Simulation summary

RPBE//rev-vdW-DF2 predicts that an adlayer of CoCp on Co(0001) (surface cell area 0.85 nm²) (remark: not checked against measurements; lies above a mixture of thinner and denser layers in rev-vdW-DF2) has an average formation energy per adsorbate with respect to solid Co, CH₄ gas and H₂ gas, 2.4 adsorbates/nm² of 6.97 eV.
RPBE//rev-vdW-DF2 predicts that adsorbed CN on the (111) surface of molybdenum (surface cell area 1.2 nm²) (remark: the surface itself rearranges; at best metastable in rev-vdW-DF2; a forced packing, past saturation; lies above a mixture of thinner and denser layers in rev-vdW-DF2) has an adlayer formation energy per adsorbate at 16.6 nm⁻², from CH₄(g), NH₃(g) and H₂(g) of 2.89 eV.
RPBE//rev-vdW-DF2 gives an adlayer of atomic Mo on Mo/N-terminated β-Mo2N(001) (surface cell area 1.08 nm²) (remark: not checked against measurements; lies above a mixture of thinner and denser layers in rev-vdW-DF2) an integral formation energy per adsorbate at 3.7 nm⁻², Mo(s) reference of 1.36 eV, an integral formation energy per adsorbate at 5.6 nm⁻², Mo(s) reference of 1.16 eV, an integral formation energy per adsorbate at 13.0 nm⁻², Mo(s) reference of 0.87 eV and an integral formation energy per adsorbate at 16.7 nm⁻², Mo(s) reference of 0.63 eV.
optB88-vdW//rev-vdW-DF2 gives an adlayer of atomic H on Rh(211) (1.07 nm² cell) an integral formation energy per adsorbate at 20.6 nm⁻², referred to gaseous H₂ of -0.35 eV, an integral formation energy per adsorbate at 22.5 nm⁻², referred to gaseous H₂ of -0.31 eV and an integral formation energy per adsorbate at 23.4 nm⁻², referred to gaseous H₂ of -0.29 eV.
optB88-vdW//rev-vdW-DF2 predicts that the Ru(10-11) surface with a cyclopentadienyl adlayer (surface cell area 1.59 nm²) (remark: not checked against measurements; at best metastable in rev-vdW-DF2; a forced packing, past saturation) has an average formation energy per adsorbate at a coverage of 5.0 nm⁻², relative to gas-phase CH₄ and H₂ of 5.33 eV.
rev-vdW-DF2 predicts that an adlayer of atomic O on Si-terminated PtSi(011) (axes b < a < c) (1.58 nm² cell) (remark: not checked against measurements) has an integral formation energy per adsorbate at 0.6 nm⁻², referred to gaseous O₂ of -2.68 eV.
optB88-vdW//rev-vdW-DF2 gives an adlayer of CH₃C on Si-terminated TiSi₂(111) in the C54 phase (surface cell area 1.36 nm²) (remark: not checked against measurements; the surface itself rearranges) an average formation energy per adsorbate at a coverage of 7.3 nm⁻², relative to gas-phase CH₄ and H₂ of 1.97 eV, an average formation energy per adsorbate at a coverage of 9.5 nm⁻², relative to gas-phase CH₄ and H₂ of 2.17 eV and an average formation energy per adsorbate at a coverage of 11.0 nm⁻², relative to gas-phase CH₄ and H₂ of 2.46 eV.
RPBE//rev-vdW-DF2 gives an adlayer of atomic N on N-terminated ε-TaN(10-11) (surface cell area 1.12 nm²) (remark: not checked against measurements; the surface itself rearranges; lies above a mixture of thinner and denser layers in rev-vdW-DF2) an integral formation energy per adsorbate at 8.0 nm⁻², referred to gaseous N₂ of 0.20 eV and an integral formation energy per adsorbate at 8.9 nm⁻², referred to gaseous N₂ of 0.33 eV.